formula; space group; system; theory; remark; result
3C-SiC; F-43m; Al on Si's site next to B on Si's site, 3C polytype, charge -1, Cs symmetry; RPBE at r2SCAN's lattice; -; average distance between the defect B atom and 3 neighboring C atoms 1.718 Å
Si(100)-(2×1):H with one H bonded to each Si of every dimer; -; band of the umbrella of CH3 bonded to N (2 modes per cell) at the reacting site after the step Si-H* + Mo(NtBu)2(NMe2)2 → Si-Mo(NtBu)2(NMe2)* + HNMe2, cell area 1.2 nm²; r2SCAN+rVV10; "not checked against measurements; the product may have lower forms"; integrated IR absorption intensity per cell, polarised along the surface normal 1.0 km/mol
α-cristobalite SiO2(101) surface with a coverage of 4.9 Cl/nm²; -; etch step (*O)3SiCl + HCl(g) + H2O(g) → (*O)2SiCl2 + *OH + H2O(g) (HCl breaking the Si-O back bond, with H2O as the proton's relay), 1.63 nm² surface cell; r2SCAN+rVV10; "this method missed its lab check on barriers; a better way to the gas may need less"; maximum energy increase from any state to any later state along the reaction path, counting desorption 1.90 eV
tetragonal hafnium orthosilicate; I4_1/amd; Al atom occupying a Si lattice site paired with a F atom occupying an O lattice site, charge -1, spin 1/2, about Cs symmetry, nucleus: O with 1 Si at 1.63 Å and 2 Hf at 2.11 to 2.25 Å, 4.35 Å from the atom with the most spin, mean of 2 alike; HSE06 hybrid DFT; this charge is never the stable one; "¹⁷O isotropic hyperfine coupling constant -2.48 MHz; anisotropic ¹⁷O hyperfine coupling constant b (A∥ = a + 2b) -0.15 MHz; spin density integrated over the atom's Voronoi cell 0.001 electrons"
non-crystalline Ga-Zn oxide of metal composition Ga:Zn = 2:1; -; "O atom (bonded to 1 Ga and 2 Zn; 3.09 Å from the defect) at an O vacancy (charge 0; the missing O was bonded to 2 Ga and 2 Zn; nearest metals Zn at 1.6 Å, Zn at 1.6 Å, Ga at 1.9 Å, Ga at 2.5 Å and Ga at 3.5 Å)"; LAK on r2SCAN geometries; "such values missed their lab check; a learned potential made the glass"; oxygen-17 quadrupolar coupling C_Q 4.99 MHz
AlCl3* → AlCl2* + Cl* on Ir-precovered Al/Ir-terminated IrAl(110) (15.6 Ir/nm²); -; surface cell area 1.02 nm²; optB88-vdW//rev-vdW-DF2; "the same calculation in rev-vdW-DF2 missed its lab check on clean surfaces' barriers; an adsorbed state may be short-lived"; activation barrier relative to the adsorbed reactant 0.22 eV
monoclinic ScAl7N8; Cm; Ta interstitial, atomically ordered alloy, each species in equilibrium with its pure elemental phase; HSE06 hybrid DFT; "a lower state may be missing; not converged with the cell's size; a hybrid suits this metal reservoir poorly; not checked against measurements"; formation energy in the 0 charge state with the Fermi level at the valence band maximum 9.00 eV
tetragonal Ta4N5; I4/m; interstitial O diffusion, H2O/H2 atmosphere with 1 bar of each gas, along the fastest direction [001], extrapolated from the dilute regime assuming no compound forms; r2SCAN+rVV10 + harmonic transition-state theory on rescaled r2SCAN geometries and vibrations; not checked against measurements; "log₁₀[Φ/(atoms m⁻¹ s⁻¹)] at 100 °C -46.2; log₁₀[Φ/(atoms m⁻¹ s⁻¹)] at 400 °C -16.6; log₁₀[Φ/(atoms m⁻¹ s⁻¹)] at 800 °C -2.8"
thermal ALD of Mo on Mo(110) from Mo(PhMe)2, then NH3, then H2; -; doses: 10 Pa for 2 s then 100 Pa for 10 s then 100 Pa for 10 s, with 5 s purges; a mean-field microkinetic model on RPBE//rev-vdW-DF2 (worse than guessing on published processes); "this model missed its lab check; the model has no sink for the precursor's carbon, so any that stays limits growth; no growth of Mo, with solid Mo2C favoured; that may be false, as this functional puts deposition too far uphill"; net Mo growth per cycle at 300 °C 0.00 atoms/nm²
SiO2 on Si(111); -; "Si atom (bonded to 4 Si at 2.36 to 2.53 Å; 4.2 Å from the defect's centre; 7.1 Å into the Si from the interface) at interstitial H (charge -1; 8.5 Å into the Si from the interface) in a stack"; PBEsol ΔSCF on HSE06 geometries; "atoms' shifts narrowly missed their lab check; one small model of the interface; the frozen core made Si's shifts 12% too large in test molecules"; "Si 2p CLS vs. the same atom with the defect absent -0.67 eV; initial-state Si 2p binding energy shift relative to the same atom in the defect-free structure -0.58 eV; final-state contribution to the Si 2p core-level shift relative to the same atom without the defect -0.09 eV"
the reaction cyclo[CCH2CH2CHCHCHCH2CH]* → cyclo[CCH2CH2CCHCH2CHCH]* + H* on Ir(100); -; -; harmonic transition-state theory on RPBE//rev-vdW-DF2; -; "log10 of the forward rate coefficient in s⁻¹ at 200 °C 8.1; log10 of the forward rate coefficient in s⁻¹ at 300 °C 8.9; log10 of the forward rate coefficient in s⁻¹ at 400 °C 9.5; 300 °C reverse rate constant per site at unit coverages, log10(k/s⁻¹) 6.7"
slab model of the orthorhombic Pca21 ZrO2 (101) surface (free-standing, 8 cation layers); -; polar axis along c, 1 O replaced by NH on each surface per 37 Å² cell; HSE06 on r2SCAN+rVV10 geometries; "not checked against measurements; it may have no barrier to the lower form; sensitive to the arrangement of H; only metastable; the k-mesh can miss a band edge"; "ionization energy at the positive polar face 5.13 eV; electron affinity of the negative polar surface 3.14 eV; theoretical bandgap energy (counting any surface states) 3.70 eV"